Calculated properties

When ordered SrMg$_{0.75}$Hg$_{0.25}$ in Im$\bar{3}$m, No. 229 is calculated with r²SCAN, the mean atomic volume is 35.2 A^3/atom.
We ran rev-vdW-DF2 on Ca2(CN2)I2 in C2/m and found that its E$_f$ is -1.26 eV per atom.
We ran at 1064 nm, r2SCAN carried to HSE06's gap by Miller's rule on BiLaNb$_2$O$_8$ in C2, No. 5 (wavelength: 1064) and found that its largest phase-matchable effective SHG coefficient at 1064 nm is 4.05 pm/V, its squared phase-matched non-linear coefficient over refractive index cubed at 1064 nm is 1.545 pm²/V², its powder SHG coefficient at 1064 nm is 5.27 pm/V and its d$_{max}$ at 1064 nm for E(2ω) ∥ E(ω) is 7.78 pm/V.
When Ge$_2$Li$_3$MgPd$_2$ in P$\bar{4}$m2, No. 115 is calculated with r²SCAN, the width of the transparency window above the lowest plasmon is 0.00 eV, the width of the spectral range with hyperbolic behavior is 0.00 eV, the C* (CIE L*C*h) is 73, the CIE L* is 85, the colour coordinate a* is 3 and the b* color value (+ yellow, − blue) is 73.
We ran r2SCAN+D4 on BiIO$_6$Th in Pca2$_1$, No. 29 and found that its net magnetic moment μ is 0.00 μB/atom.
We ran r2SCAN, static, by perturbation theory on LN-type zinc metatitanate and found that its static Kurtz–Perry effective NLO coefficient d$_{KP}$ is 10.91 pm/V and its maximum static SHG coefficient for parallel polarizations is 25.50 pm/V.
We ran r²SCAN on Cu$_7$Si$_3$ in Im$\bar{3}$m, No. 229 and found that its net magnetic moment μ is 0.00 μB/atom.
When B$_4$N$_4$P$_4$Se$_3$ in P3, No. 143 is calculated with HSE, the theoretical E$_g$ (direct) is 3.15 eV.
We ran r2SCAN+rVV10 on F$_6$Li$_3$Lu in P312, No. 149 and found that its net magnetic moment μ is 0.00 μB/atom.
We ran an independent-particle absorption spectrum (r2SCAN, shifted to HSE06's gap) on CaMg2P2 in P-3m1 and found that its IPA optical dielectric constant is 6.91, its long-wavelength birefringence in the independent-particle approximation is 0.050, its static refractive index in the independent-particle approximation is 2.63, its difference in optical absorption threshold between polarizations is 0.11 eV and its theoretical offset of the absorption edge above E$_g$ is 1.12 eV.
When K$_2$O$_3$SbTl in R3, No. 146 is calculated with HSE, the theoretical E$_g$ (direct) is 2.52 eV.
When BaGe$_2$Pd$_2$ in I4/mmm, No. 139 (wavelength: 633, thickness: 10) is calculated with GGA-PBEsol, the smallest principal plasma frequency ħω_p is 4.53 eV, the plasma frequency anisotropy ω$_p$,mid/ω$_p$,max along the principal axes is 1, the spectral reflectance at 633 nm is 57 %, the localized surface plasmon resonance quality factor −ε$_1$/ε$_2$ at 633 nm is 0.36, the CIE L* is 78 and the colour coordinate a* is -1.